Computed values

C$_{5}$Ge$_{3}$Si$_{6}$Sn$_{2}$ in Pm, neutral germanium-on-tin antisite ($\mathrm{Ge_{Sn}}$) (next to 2 C), 32-atom cell, from the pure elements | HSE (remark: doubtful: it includes the strain energy of another functional's geometry) | formation energy: -1.2 eV
Pb$_{5}$SSe$_{3}$Te in Cm, neutral selenium vacancy ($\mathrm{V_{Se}}$) (site 1 of 3), 30-atom cell, from the pure elements | SevenNet-l3i5 (machine-learned potential) | formation energy: 1.8 eV
Y3AgIn5 in P31m, neutral In vacancy (12-fold site), 27-atom cell, from the pure elements | PET-MAD-S 1.6 (machine-learned potential) | formation energy: 1.5 eV
AcBrFI, neutral actinium vacancy ($\mathrm{V_{Ac}}$) in a sheet, 36-atom cell, from the pure elements | r²SCAN | formation energy: 11.1 eV
La$_{6}$NS$_{2}$Se$_{3}$ in C2/m, neutral lanthanum vacancy ($\mathrm{V_{La}}$) (site 2 of 2), 36-atom cell, from the pure elements | HSE (remark: doubtful: it includes the strain energy of another functional's geometry) | formation energy: 2.5 eV
Ca3Mg7In4 in P-1, neutral H interstitial, 28-atom cell, from the pure elements | HSE (remark: doubtful: it includes the strain energy of another functional's geometry) | formation energy: 0.2 eV
AsCa$_{2}$MgP in Cmc2$_{1}$, neutral arsenic-on-phosphorus antisite ($\mathrm{As_{P}}$), 30-atom cell, from the pure elements | LDA (remark: doubtful: it includes the strain energy of another functional's geometry) | formation energy: -0.1 eV
CeGa$_{6}$Ni in P4/mmm, neutral cerium vacancy ($\mathrm{V_{Ce}}$), 32-atom cell, from the pure elements | GGA-PBEsol | formation energy: 3.2 eV
Ga$_{6}$N$_{5}$Sb in Pm, neutral oxygen in an interstitial position ($\mathrm{O_{i}}$), 24-atom cell, from the pure elements | HSE (remark: doubtful: it includes the strain energy of another functional's geometry) | formation energy: -0.6 eV
Ge$_{4}$Ni$_{5}$PdPt in P3m1, neutral nickel vacancy ($\mathrm{V_{Ni}}$) (next to 6 Ge, 4 Ni and 1 Pt), 33-atom cell, from the pure elements | PET-OMat-S (machine-learned potential) | formation energy: 0.7 eV
UAs in Fm-3m, neutral As vacancy, 32-atom cell, As-rich | MACE-MPA-0 (machine-learned potential) | formation energy: 4.0 eV
HfSeTe$_{7}$Zr$_{3}$ in Pm, neutral tellurium vacancy ($\mathrm{V_{Te}}$) (site 5 of 7), 24-atom cell, from the pure elements | r²SCAN+D3(BJ) | formation energy: 3.4 eV